Calculated properties

Compound	System	Method	Remark	Result
gaseous MnH	name: manganese monohydride	ωB97M-V//ωB97X-D3(BJ)	not checked against measurements	anion vertical detachment energy 0.93 eV
gaseous CuCp(thf)	name: (cyclopentadienyl)(tetrahydrofuran)copper	r2SCAN-D4//ωB97X-D3(BJ)	not checked against measurements; the ion is at best metastable	anion vertical detachment energy (the anion is in loosely held pieces) 1.63 eV